First-principles data

HSE06 gives CaPdRuSi₂ [I4̄m2] a frequency of the lowest Γ-point optical mode (negative values denote imaginary frequencies) of 165.4 1/cm.

MACE-MPA-0 (machine-learned potential) gives scheelite-type CaMoO₄ a frequency of the lowest Γ-point optical mode (negative values denote imaginary frequencies) of 105.1 1/cm.

r²SCAN gives SiSe2 [I-42d] (+1.2% biaxial strain in the (001) plane) a frequency of the lowest Γ-point optical mode (negative values denote imaginary frequencies) of 70.55 1/cm, a lattice thermal conductivity at room temperature, averaged over x, y and z of 6.869 W/mK, a lattice thermal conductivity perpendicular to the c axis at room temperature of 6.498 W/mK, a c-axis component of the lattice thermal conductivity tensor at room temperature of 7.613 W/mK and a κl,avg (300 K, no isotope scattering) of 7.205 W/mK.

SevenNet-l3i5 (machine-learned potential) gives SrMgAsO₄F [C2/c] a frequency of the lowest Γ-point optical mode (negative values denote imaginary frequencies) of 51.36 1/cm.

r²SCAN predicts that Cd₂Zn₂S₃Se [Pmm2] has a frequency of the lowest Γ-point optical mode (negative values denote imaginary frequencies) of 45.19 1/cm, a lattice thermal conductivity at room temperature, averaged over x, y and z of 8.976 W/mK and a κl,avg (300 K, no isotope scattering) of 9.306 W/mK.

PBEsol gives FeGa [Cmcm] (remark: not the ground state) a frequency of the lowest Γ-point optical mode (negative values denote imaginary frequencies) of 67.73 1/cm.

r²SCAN gives Ti₂Ir [I4/mcm] (cell parameters taken from Zr₂Ir) a frequency of the lowest Γ-point optical mode (negative values denote imaginary frequencies) of 75.27 1/cm.

PBEsol predicts that Ga₄AlBP₆ [P3m1] has a frequency of the lowest Γ-point optical mode (negative values denote imaginary frequencies) of 52.10 1/cm.

r²SCAN gives InAl2NAs2 [Cm] a frequency of the lowest Γ-point optical mode (negative values denote imaginary frequencies) of 72.74 1/cm.

PBEsol gives SrLaAg₂Sb₂ [P3̄m1] (cell parameters taken from SrLaPd₂Sb₂) a frequency of the lowest Γ-point optical mode (negative values denote imaginary frequencies) of 50.19 1/cm.

r2SCAN+D3(BJ) predicts that BiSb₃Te₆ [Pm] has a frequency of the lowest Γ-point optical mode (negative values denote imaginary frequencies) of 35.76 1/cm.

HSE06 predicts that Pt₂CoAl₃ [P4/mmm] has a frequency of the lowest Γ-point optical mode (negative values denote imaginary frequencies) of 51.30 1/cm.

MACE-MPA-0 (machine-learned potential) gives GdScO₂ [R3̄m] a frequency of the lowest Γ-point optical mode (negative values denote imaginary frequencies) of 120.2 1/cm.

PBEsol predicts that Mg₂Zn₃SSe₄ [R3m] has a frequency of the lowest Γ-point optical mode (negative values denote imaginary frequencies) of 34.01 1/cm, an average electronic part of the relative permittivity of 6.044, an isotropically averaged refractive index n(λ → ∞) of 2.458 and a birefringence Δn (ne − no) of -0.052.

PBEsol predicts that Li2InGaSe4 [I-4] (at 6 GPa) has a frequency of the lowest Γ-point optical mode (negative values denote imaginary frequencies) of 43.35 1/cm, an average electronic part of the relative permittivity of 6.290, an isotropically averaged refractive index n(λ → ∞) of 2.508 and a birefringence Δn (ne − no) of 0.052.

HSE06 gives InAlP₂ [I4̄2d] (under biaxial strain of +3% in the (001) plane) a frequency of the lowest Γ-point optical mode (negative values denote imaginary frequencies) of 89.56 1/cm.